Computed values

Compound  Space group  System  Method  Remark  Result
bare monoclinic ZrO2(-111)  -  surface Zr atom (bonded to 6 O, and to Cl of the adsorbate; 0.8 Å below the adsorbate-free surface's top heavy atom; one of 2 alike) beside reacted SiMe3Cl (split into C3H9Si (on O) and Cl (on Zr)), coverage 0.75 per nm²  r²SCAN+rVV10  other products may be lower  minimum Zr–O bond length 2.00 angstrom; d_max(Zr–O) 2.25 angstrom; surface–adsorbate Zr–Cl bond length 3.12 angstrom
reaction RuCl(CO)3* → RuCl(CO)2* + CO* on Ru/Si-terminated CsCl-type RuSi(110)  -  -  r²SCAN+rVV10//rev-vdW-DF2  the same calculation in rev-vdW-DF2 missed its lab check; the saddle has no imaginary mode on a rigid slab  activation energy (Ea) relative to the adsorbed reactant state 0.28 eV
perovskite-phase BaTiO3 with Y occupying 1 of the Ti sites and F occupying 1 of the O sites in 8 formula units  -  most stable configuration found, fully relaxed, P1 symmetry, pseudocubic a ≤ b ≤ c  DFT-LDA  the same calculation in r2SCAN+rVV10 missed its lab check; the cell is polar, so this may be a frozen ferroelectric's response  soft phonon frequency for polarization along a 148 1/cm; soft-mode frequency along the b axis 155 1/cm; frequency of the soft mode polarized along c 146 1/cm; Δε_soft/ε_ion along a 0.22; soft-mode share of the b-axis lattice permittivity 0.18; proportion of the ionic dielectric response along c arising from the soft phonon 0.18
CN(ads) → C(ads) + N(ads) on Cu(111)  -  -  harmonic transition-state theory on RPBE//rev-vdW-DF2  the surface itself rearranges  log₁₀ of the forward rate constant kf (s⁻¹) at 200 °C -34.4; log₁₀ of the forward rate constant kf (s⁻¹) at 300 °C -26.4; log₁₀ of the forward rate constant kf (s⁻¹) at 400 °C -20.8
oxygen monovacancy in the near-interface region of nitrogen-incorporated SiO2 on the 4H-SiC polar faces  -  0.9 Å into the amorphous SiO2 from interface 1, the Si face, (0001), of 4H-SiC against nitrided SiO2  TASK  one site in one model; one charge is only metastable; the same calculation in HSE06 missed its lab check  ε(+2/+1) − E_VBM, 4H-SiC -0.06 eV; ε(+2/0) − E_VBM, 4H-SiC -0.24 eV; ε(+1/0) − E_VBM, 4H-SiC -0.41 eV
Mo  Im-3m  in compression along [111], other stresses relaxed  r2SCAN meta-GGA  past the first instability in r2SCAN  dilatation ΔV/V0 at an applied compressive strain of 12% -4.4 %; dilatation ΔV/V0 at an applied compressive strain of 14% -5.0 %; dilatation ΔV/V0 at an applied compressive strain of 16% -5.6 %; dilatation ΔV/V0 at an applied compressive strain of 18% -5.8 %; dilatation ΔV/V0 at an applied compressive strain of 20% -5.9 %; dilatation ΔV/V0 at an applied compressive strain of 22% -6.3 %
Cu2O(100) model of the Cu native oxide, with 5.6 bridging OH sites per nm²  -  reaction AlMe3 → C3H8Al* + H* (by C-H scission; AlMe3 = trimethylaluminium), 1.43 nm² surface unit cell, gas-phase pressure of 10 Pa  transition-state theory on HSE06-D3(BJ)//r²SCAN+rVV10  r2SCAN+rVV10 missed its lab check on sticking probabilities; a by-product's leaving isn't counted; a lower path may exist; the product can fall back, so it assumes a further step that takes 1 s; with estimated vibrations  log10 of the net turnover frequency in s⁻¹ at 150 °C, neglecting competing reactions -7.4; log10 of the net turnover frequency in s⁻¹ at 250 °C, neglecting competing reactions -6.3; log10 of the net turnover frequency in s⁻¹ at 350 °C, neglecting competing reactions -7.3; log10 of the net turnover frequency in s⁻¹ at 450 °C, neglecting competing reactions -8.2
low-density amorphous InGaZnO4 (4.75 g/cm³)  -  H atom (neighbours Ga at 1.58 Å (which has 3 O), Zn at 2.24 Å (3 O); nearest O at 2.81 and 2.92 Å) at an O vacancy holding one H (charge -1; as H on metal; the missing O was bonded to 1 Ga and 2 Zn; nearest metals Ga at 1.8 Å, Zn at 2.3 Å, Zn at 2.7 Å, In at 3.1 Å and Ga at 3.8 Å)  HSE06 on r²SCAN geometries  such values missed their lab check, which had only other elements; a learned potential made the glass; metals trap two of the electrons, and in HSE06 such forms are almost never as stable as charge +1  ²H C_Q 0.072 MHz; electric-field-gradient (EFG) asymmetry η 0.08